Simulation summary

Task: estimate the r²SCAN+rVV10 result for Pt(111) deposited on zircon-type ScPO$_4$(100).
Answer: interlayer distance at the interface 2.12 Å

Task: estimate the r2SCAN meta-GGA result for La$_3$In on 3C-SiC(001).
Answer: interfacial energy per unit area (γ$_{int}$) 1.19 J m⁻²

Q: What does r²SCAN with HSE06 band edges give for ScCo$_2$ on α-Ga$_2$O$_3$(0001) (remark: this method failed its lab check)?
A: The Schottky barrier to the conduction band is -0.01 eV and the Schottky barrier to the valence band is 4.63 eV.

Q: What does r²SCAN+rVV10 give for MgPd(111) [Pm-3m] deposited on Zr$_2$InN(0001) [P6$_3$/mmc]?
A: The work of separation W$_{sep}$ is 3.55 J m⁻², the d$_{min}$ (film–substrate) is 2.58 Å and the work function of MgPd minus that of Zr$_2$InN is -0.11 eV.

Task: estimate the r²SCAN+rVV10 result for Ti$_3$B$_4$(001) [Immm] deposited on Ni$_2$B(101) [I4/mcm].
Answer: work of separation W$_{sep}$ 4.75 J m⁻², d$_{min}$ (film–substrate) 2.20 Å and work function of Ti$_3$B$_4$ minus that of Ni$_2$B -1.18 eV

Q: What does HSE06 + spin-orbit coupling give for Al0.3125Ga0.6875As/In0.3125Ga0.6875P on GaAs(001)?
A: The E$_c$(In$_{0.3125}$Ga$_{0.6875}$P) - E$_c$(Al$_{0.3125}$Ga$_{0.6875}$As) is 0.007 eV, the E$_v$(Al$_{0.3125}$Ga$_{0.6875}$As) - E$_v$(In$_{0.3125}$Ga$_{0.6875}$P) is 0.235 eV, the calculated band gap E$_g$ of Al$_{0.3125}$Ga$_{0.6875}$As is 1.718 eV and the calculated band gap E$_g$ of In$_{0.3125}$Ga$_{0.6875}$P is 1.960 eV.

Q: What does HSE06 + spin-orbit coupling give for Al0.0625Ga0.9375Sb/AlP0.3125Sb0.6875 on GaAs0.3125Sb0.6875(001)?
A: The E$_c$(AlP$_{0.3125}$Sb$_{0.6875}$) - E$_c$(Al$_{0.0625}$Ga$_{0.9375}$Sb) is -0.106 eV, the E$_v$(Al$_{0.0625}$Ga$_{0.9375}$Sb) - E$_v$(AlP$_{0.3125}$Sb$_{0.6875}$) is 0.700 eV, the calculated band gap E$_g$ of Al$_{0.0625}$Ga$_{0.9375}$Sb is 0.740 eV and the calculated band gap E$_g$ of AlP$_{0.3125}$Sb$_{0.6875}$ is 1.334 eV.

Task: estimate the r²SCAN+rVV10 result for CuZn(110) on TiO2(101) (rutile structure) (remark: this method failed a lab check: a work of adhesion's change between two substrates).
Answer: work of separation W$_{sep}$ 0.94 J m⁻², work of adhesion (capped at twice the metal surface energy) 0.94 J m⁻² and wetting angle θ 115 deg

Task: estimate the r2SCAN meta-GGA result for ScRe$_2$ on O-terminated diamond(111).
Answer: interfacial energy per unit area (γ$_{int}$) -4.05 J m⁻²

Task: estimate the r²SCAN with HSE06 band edges result for K on α-Ga$_2$O$_3$(11-20) (remark: this method failed its lab check).
Answer: Schottky barrier to the conduction band 1.96 eV and Schottky barrier to the valence band 2.66 eV

Q: What does r²SCAN with HSE06 band edges give for NbAl$_3$ on Si(001) (remark: this method failed its lab check)?
A: The Schottky barrier to the conduction band is 0.34 eV and the Schottky barrier to the valence band is 0.78 eV.

Q: What does r²SCAN+rVV10 give for Ga$_2$AsP(001) [P-4m2] [zincblende (100)] deposited on MgIn$_2$S$_4$(100) [Fd-3m]?
A: The work of separation W$_{sep}$ is 0.71 J m⁻², the d$_{min}$ (film–substrate) is 2.20 Å and the interfacial dipole shift is -0.60 eV.

Task: estimate the r²SCAN+rVV10 result for monolayer WS$_2$ on a Cr(100) electrode (remark: the sheet didn't stay whole).
Answer: rigid work of separation 2.758 J m⁻², equilibrium interlayer distance d$_{eq}$ 2.016 Å, work function Φ of the contact 4.148 eV and vacuum level shift on adding the 2D layer 0.533 eV

Task: estimate the a dielectric-dependent hybrid + spin-orbit coupling result for BiScO3/AgTaO3 on BiScO3(001) (remark: this method failed a lab check: barrier for electrons).
Answer: E$_c$(AgTaO$_3$) - E$_c$(BiScO$_3$) -0.310 eV

Task: estimate the r²SCAN with HSE06 band edges result for Hf$_5$Si$_3$ on Si(111), with segregated Y (remark: this method failed its lab check).
Answer: Schottky barrier to the conduction band 0.36 eV and Schottky barrier to the valence band 0.76 eV

Q: What does r²SCAN+rVV10 give for Pm-3m MgAu(110) on P63/mmc Zr2N2S(0001) (remark: this method failed a lab check: work of separation)?
A: The work of separation W$_{sep}$ is 1.14 J m⁻².